Calculated properties

* tetragonal Ta<sub>4</sub>CoB [P4/mcc]: r2SCAN formation energy per atom -0.3 eV atom⁻¹
* triclinic Ag<sub>2</sub>Nb<sub>4</sub>O<sub>7</sub>(SeO<sub>3</sub>)<sub>4</sub> [P-1]: r2SCAN elastic constant C<sub>44</sub> 24.3 GPa, elastic constant C<sub>55</sub> 30.9 GPa, elastic constant C<sub>66</sub> 32.7 GPa, elastic constant C<sub>14</sub> -2.1 GPa, elastic constant C<sub>15</sub> 0.5 GPa, elastic constant C<sub>16</sub> 9.8 GPa
* monoclinic PtSeO<sub>3</sub> [P2<sub>1</sub>/m]: r2SCAN+rVV10 m<sub>dh</sub>* 2.1 m_e, N<sub>V</sub> (300 K) 7.6e+19 cm^-3, energy separation between the two highest valence bands 0.24 eV
* hexagonal LaNiIn [P-62m]: r2SCAN hyperbolic window width 0.00 eV, average interband contribution to Im(ε) in the 800–2500 nm range 31
* orthorhombic Sr<sub>2</sub>SiSe<sub>4</sub> [Ama2]: r2SCAN with spin–orbit coupling spin splitting of the valence band 3 meV, valence-band linear Rashba/Dresselhaus spin-splitting coefficient 0.12 eV Å, conduction-band spin splitting 0.00 meV
* orthorhombic CaAu<sub>5</sub>Ge<sub>2</sub> [Immm]: r2SCAN magnitude of the Ge quadrupole coupling constant 37.3 MHz, highest Ge NQR frequency 6.18 MHz
* tetragonal TaMn<sub>4</sub>Ni<sub>15</sub> [P4/mmm]: r2SCAN density of states at the Fermi level with spin-orbit coupling 0.46 per eV per atom, cohesive energy with SOC 4.67 eV atom⁻¹
* triclinic AuAsS<sub>4</sub> [P-1]: r2SCAN+rVV10 electron effective mass 1.00 m_e